Simulation summary

According to DFT-PBEsol, a (110) film of HfAl (about 12 Å thick, with Ta for the outermost Hf) has a work function Φ of 3.93 eV. At the DFT-PBEsol level, the La₆AgGa (100) surface in I4/mmm (t_film = 13.3 Å) shows a work function Φ of 3.01 eV. At the DFT-r2SCAN level, the (100) surface of TmCo2Ge2 in I4/mmm (3.9 Å film) (remark: doubtful: the cell isn't fully relaxed) shows a work function Φ of 4.18 eV. At the mBEEF level, the Ta₅Nb₂Ni₆ (101̄1) surface in R3̄m (t_film = 12.5 Å) shows a work function Φ of 4.27 eV. At the HISS level, a (110) film of Sc₂NiGa (film thickness ~9 Å, plane indexed on the ordered lattice, Pd replacing the outermost Ni atoms) shows a work function Φ of 3.81 eV. According to DFT-HSE06, a (10-10) film of MgYAl (thickness t ≈ 9 Å) has a work function Φ of 3.61 eV. According to optB88-vdW, the (11-20) surface of Hf2S in P-3m1 (10.3 Å film) has a work function Φ of 3.67 eV. At the HLE17 level, the Al₂B₃As₃Sb₂ (010) surface in Imm2 (t_film = 5.6 Å) (remark: doubtful: the cells may differ in a second way, such as a distortion that only some of them made, so their differences needn't come from the stated change) shows a work function Φ of 5.52 eV. At the DFT (LDA) level, the VSn₂ (0001) surface in P6₂22 (t_film = 12.1 Å) (remark: doubtful) shows a work function Φ of 4.42 eV. According to DFT-r2SCAN, the Fe₇Ni₂ (0001) surface in P3̄m1 (t_film = 21.9 Å) has a work function Φ of 3.65 eV. At the DFT-PBEsol level, the Mg₄Pt₂Ga₃ (001) surface in C2/m (t_film = 10.9 Å) shows a work function Φ of 3.76 eV. According to DFT-r2SCAN, the Co₃AgCu₃ (112̄0) surface in R3m (t_film = 3.8 Å) has a work function Φ of 4.31 eV. According to optB86b-vdW+SOC, the NpAsTe (100) surface in P4/nmm (t_film = 8.1 Å) has a work function Φ of 4.13 eV. According to DFT-r2SCAN, the Cu₂Ni₃Ge₂ (0001) surface in R3̄m (t_film = 12.3 Å) has a work function Φ of 4.13 eV. According to DFT (LDA), a (001) film of Cr₂ZrS₄ (film thickness ~11 Å, plane indexed on the ordered lattice, O replacing the outermost S atoms) has a work function Φ of 5.42 eV. At the DFT-PBEsol level, a (001) film of ScHfAg (about 12 Å thick ({001} on the underlying tetragonal axes), with Y for the outermost Sc) shows a work function Φ of 3.64 eV.